DFT results

r²SCAN molecular dynamics predicts that the recoil ejection of Br from the surface of reconstructed a-Al2O3 surface with OH, where Br has displaced OH at 0.9 per square nanometre (kick along the outward normal to the Br atom, which has 1 Br-Al bond to the surface and lies 0.55 Å below the highest atom, 1.11 nm² cell at 0 K, one trajectory after a recoil of 6.992 eV) (remark: the fragment may still share charge with the slab where its flight was stopped; a learned potential made the glass) has a displacement of Br along the outward surface normal after 13.3 fs of 0.54 Å, a displacement of Br along the outward surface normal after 26.8 fs of 1.04 Å, a displacement of Br along the outward surface normal after 40.3 fs of 1.51 Å, a displacement of Br along the outward surface normal after 56.8 fs of 2.03 Å, a displacement of Br along the outward surface normal after 73.3 fs of 2.50 Å and a displacement of Br along the outward surface normal after 92.8 fs of 3.02 Å.